1. HfZrO4 (space group Pc), S on O's site, on the O site with 2 Hf + 1 Zr neighbours at a mean 2.11 Å, net spin 1 μB at charge +3 and 0 μB at charge +2, in a metastable form at charge +2: HSE06 + one-dimensional multiphonon theory (remark: one charge is never the lowest (negative U); the carrier changes its orbital on the way; the host also self-traps holes; from an extrapolated curve; other routes probably dominate; such values missed their lab check badly, and real capture can be far faster) direct nonradiative multiphonon hole capture cross section at room temperature, initial charge state +2 7.5e-22 cm², direct nonradiative multiphonon hole capture cross section at T = 150 K, initial charge state +2 5.7e-23 cm², direct nonradiative multiphonon hole capture cross section at T = 450 K, initial charge state +2 2.5e-21 cm², direct multiphonon hole capture coefficient at room temperature for the defect in charge state +2 5.5e-15 cm³/s, thermal activation energy of σ_p near 300 K, hole capture by the defect in charge state +2 0.08 eV
2. Ga atom occupying an Mo site in amorphous Mo₂C, mean over sites: r2SCAN (remark: not checked against measurements; a learned potential made the glass; sites were chosen for an easy hop of the host's atom) E_b(solute–V_Mo), neighbouring pair, positive for attraction 0.24 eV
3. amorphous Si₃₀B₈O₇₂ (borosilicate glass, 4 B : 15 Si), one N2 molecule, at one cell's lowest site, centred 3.52 Å from the nearest atom of the undisturbed glass, closest contact N to O 3.24 Å, at rest: r2SCAN+rVV10 (remark: the glass is a bond-switching model) net Bader charge on the molecule 0.00 e, intramolecular bond length 1.112 Å, max. glass-atom displacement 0.03 Å, ΔE_strain of the amorphous host 0.00 eV
4. single oxygen vacancy with an added NH unit near the amorphous La₂O₃/amorphous SiO₂ heterointerface, 0.5 Å into the amorphous La2O3 from interface 1: HSE06 (remark: one site in one model; the glass itself may hold the carrier; the passivant doesn't stay bonded at the defect; includes a wider rearrangement of the stack; its depth differs with its charge; this method missed its lab check) Fermi level above the amorphous La₂O₃ VBM at which charge states 0 and -2 have equal formation energy 4.13 eV
5. reaction CoCp(CO)2* → Co(cyclo[CCHCHCHCH])(CO)2* + H* on Co/Si-terminated CoSi(100) precovered with 20.5 Co per nm², 1.56 nm² cell: optB88-vdW//rev-vdW-DF2 (remark: the same calculation in rev-vdW-DF2 missed its lab check on clean surfaces' barriers; it binds differently on the clean surface) TS energy shift, covered minus clean surface, gas-referenced -0.44 eV
6. vitreous ZnSnO₃, reaction Sn-O + HF → Sn-F + H-O of one molecule with one Sn-O bond, at one 2.08 Å bond picked as typical, with the attacked Sn bonded to 6 O, and the leaving O to 2 Zn and 2 Sn at angles of 100°, 102° and 129° to the bond: r2SCAN+rVV10 (remark: this method missed its lab check on reaction energies; a learned potential made the glass; other bonds change too; the search is unsure in glasses with a metal; the molecule falls apart with no barrier; the attacked bond doesn't fully break; includes a lasting rearrangement of the glass) product-state energy with the free molecule plus empty glass as the zero of energy (negative = more stable) -0.35 eV
7. a single Pt adatom on Cu(110) under 3% of biaxial tension: r2SCAN+rVV10 (remark: the adatom is metastable, as it's lower once it enters or rearranges the surface) adatom–surface-atom exchange energy -0.378 eV
8. an O vacancy with added 2 F near the interface of SiO2 on the polar faces of GaN, 1.4 Å into the amorphous SiO2 from interface 2, the N face, (000-1), of GaN against SiO2: r2SCAN (remark: one site in one model; not checked against measurements) binding energy of 2 F relative to free atoms (positive = bound), in charge state 0 before and after 10.08 eV, binding energy relative to 2 atomic F (positive if bound), E_F = E_VBM + E_g of GaN 10.08 eV
9. amorphous phase of In-Ga-Zn-O with 1:1:4 cation stoichiometry, O atom (bonded to 1 Ga and 3 Zn; 2.47 Å from the defect) at an O vacancy holding two H (charge +2; as one H on metal and a hydroxyl; the missing O was bonded to 2 In and 2 Zn; nearest metals In at 1.9 Å, Zn at 2.1 Å, Zn at 2.2 Å, Ga at 3.1 Å and In at 3.2 Å): LAK on r2SCAN geometries (remark: such values missed their lab check; a learned potential made the glass) ¹⁷O quadrupolar coupling constant C_Q 2.82 MHz
10. reaction Mo(PhEt)2* → Mo(PhEt)* + PhEt* on Mo(321) precovered with 5.4 CO per nm², 1.67 nm² cell, PhEt: ethylbenzene: harmonic transition-state theory on RPBE//rev-vdW-DF2 (remark: an adsorbate's ring lies on the surface, and has nearly left its metal; may be too fast, as any rise to the separated fragments isn't counted) 200 °C forward rate constant, log10(k/s⁻¹) 7.4, 300 °C forward rate constant, log10(k/s⁻¹) 8.4, 400 °C forward rate constant, log10(k/s⁻¹) 9.0
11. adsorbed N₂H₄ on Rh(111) (cyclopentadienyl precoverage 1.3 nm⁻²), 1.57 nm² cell: rev-vdW-DF2 (remark: this method missed its lab check on clean surfaces; the clean surface's cell may differ in width) adsorption energy relative to that on the clean surface (positive = destabilized) 0.27 eV
12. GaN, phosphorus incorporated on the nitrogen sublattice neighboring fluorine at an interstitial site (P_N–Fᵢ), charge +3, C1 symmetry, local vibrational mode: the highest of 5, mainly a stretch of N-P: PBEsol at r2SCAN's lattice (remark: the structure may be metastable in r2SCAN) harmonic frequency ω 819 1/cm